Relaxed structures from a DFT study of these cases:
- bulk wurtzite AlN; stress-free
- bulk bcc W; stress-free
- a shorted capacitor of wurtzite AlN (0001) between W(110) electrodes; 8 cation planes thick, bcc W strained to fit the film, abrupt single-domain model

They can include metastable forms, forms that only their symmetry keeps from distorting, and reference structures, such as a clean host or a free molecule. Many lattices were held, and may come from another functional. Learned potentials proposed many of the starting structures, and made any amorphous part.

A periodic stack of film and electrode (40 Al, 39 N and 30 W atoms), relaxed in r2SCAN+rVV10 with its third lattice vector free:
109
Lattice="0 5.3705 0 -7.7517 2.6853 0 4.3015 -0.8704 31.5982" pbc="T T T"
N -4.58 2.657 1.915
N -1.467 2.683 1.894
N -6.15 5.316 1.876
N -3.026 5.33 1.939
N 0.086 5.338 1.893
Al -3.022 3.549 2.329
Al -1.47 0.875 2.401
Al 0.082 3.556 2.446
Al -4.594 6.214 2.411
Al -6.135 3.551 2.456
N -1.478 0.87 4.328
N -4.578 6.232 4.332
N -6.115 3.556 4.355
N 0.068 3.558 4.351
Al -4.598 2.64 4.939
Al -1.452 2.644 4.936
Al -6.13 5.344 4.945
Al 0.076 5.345 4.94
Al -3.025 5.368 4.921
N -4.566 2.657 6.81
N -1.484 2.659 6.809
N -6.127 5.346 6.824
N -3.026 5.331 6.799
N 0.076 5.346 6.82
Al -1.474 0.862 7.429
Al -6.127 3.556 7.433
Al -3.025 3.551 7.436
Al 0.076 3.557 7.432
Al -4.577 6.232 7.432
N -1.477 0.868 9.303
N -6.123 3.551 9.307
N -3.025 3.554 9.309
N 0.074 3.551 9.307
N -4.573 6.239 9.305
Al -4.575 2.658 9.932
Al -1.474 2.657 9.931
Al -6.126 5.342 9.928
Al -3.024 5.344 9.93
Al 0.076 5.342 9.927
N -4.578 2.659 11.807
N -1.473 2.657 11.804
N -6.125 5.344 11.803
N -3.024 5.343 11.802
N 0.076 5.342 11.8
Al -1.473 0.865 12.424
Al 1.621 0.87 12.429
Al -3.024 3.553 12.425
Al 0.077 3.555 12.429
Al -4.574 6.237 12.426
N -1.471 0.862 14.295
N 1.613 0.875 14.307
N -3.023 3.551 14.296
N 0.079 3.558 14.307
N -4.57 6.24 14.3
Al -1.472 2.649 14.918
Al -4.583 2.665 14.913
Al 1.632 2.668 14.931
Al -3.018 5.34 14.924
Al 0.068 5.344 14.941
N -1.471 2.637 16.785
N -4.601 2.676 16.777
N 1.638 2.686 16.812
N -3.014 5.329 16.799
N 0.061 5.347 16.839
Al -3.041 3.512 17.436
Al -4.532 6.273 17.449
Al -1.491 0.864 17.506
Al 1.599 0.906 17.466
Al 0.071 3.548 17.461
W -2.854 1.501 20.033
W -0.245 2.372 20.043
W 2.359 3.208 20.037
W -0.196 5.047 19.973
W 2.439 0.516 20.057
W -2.784 4.187 20.076
W 1.085 1.449 22.246
W -1.491 3.253 22.242
W -4.077 2.353 22.276
W 1.08 4.142 22.255
W -4.082 5.046 22.267
W -1.486 5.94 22.259
W 2.374 0.565 24.502
W -2.786 1.46 24.505
W -0.2 2.355 24.506
W 2.372 3.249 24.496
W -2.788 4.143 24.506
W -0.205 5.039 24.485
W 1.083 1.446 26.723
W -4.078 2.329 26.749
W -1.492 3.271 26.733
W 1.094 4.14 26.74
W -4.085 5.022 26.744
W -1.502 5.96 26.744
W -0.236 2.455 28.949
W 2.299 3.164 28.939
W -2.822 4.198 28.9
W -2.759 6.814 28.931
W 2.417 0.432 28.955
W -0.212 5.145 28.982
N -1.828 2.614 30.934
N 1.253 2.697 31.023
N -3.329 5.399 30.958
N 2.797 0.04 31.179
N -0.276 5.323 31.176
Al 2.839 1.824 31.508
Al -1.815 4.439 31.536
Al -0.277 1.73 31.584
Al -3.399 1.805 31.583
Al 1.273 4.478 31.554
